Computed values

TaAu2 [Immm] by GGA-PBEsol -> E_form -0.1 eV/atom
trigonal AgBaFeNaO8V2 [P3m1, No. 156] by rMS-RPBEl (remark: doubtful: it includes the strain energy of another functional's geometry) -> E_form -1.9 eV/atom
orthorhombic AlIn4P4Sb [Imm2, No. 44] by MACE-MPA-0 (machine-learned potential) -> E_form -0.3 eV/atom
tetragonal Ag3Au5Ti4 [I4mm, No. 107] by GGA-PBEsol -> E_form -0.2 eV/atom